Computed values

Q: What does r2SCAN meta-GGA give for interstitial C at the 90° Shockley partial in Ge [Fd-3m] (Burgers vector 1/6⟨112⟩, line along ⟨110⟩, glide plane (111), core structure: glide set, with the double-period reconstruction, one defect per 16.1 Å of line)?
A: The shortest interatomic distance from C in the bulk crystal (charge state 0) is 1.83 Å, the Löwdin charge of C in the bulk, charge state 0 is -0.85 e and the V_rel in bulk (charge state 0) is 12.7 Å³.

Q: What does r2SCAN meta-GGA give for C on P's site at the Ga core of the Lomer edge dislocation in GaP [F-43m] (Burgers vector 1/2⟨110⟩, line along ⟨110⟩, glide plane (001), core structure: 5/7 ring, one defect per 15.4 Å of line) (remark: the crystal between the cell's cores is strongly sheared)?
A: The shortest interatomic distance from C in the bulk crystal (charge state -1) is 2.03 Å and the Löwdin charge of C in the bulk, charge state -1 is -0.76 e.

Q: What does r2SCAN meta-GGA give for C on N's site at the threading mixed (a+c) dislocation in AlN [P63mc] (Burgers vector 1/3⟨11-23⟩, line along [0001], glide plane (1-100), lowest core structure found, one defect per 10.0 Å of line)?
A: The d_NN(C) at the dislocation core, q = -1 is 1.95 Å, the Loewdin partial charge of the carbon atom at the dislocation core, for overall defect charge -1 is -1.11 e, the separation between the most favourable binding site and the centre of the dislocation core in charge state -1 is 2.2 Å and the excess Voronoi volume, in the undecorated dislocation core, of the lowest-energy site for defect charge -1 is -2.6 %.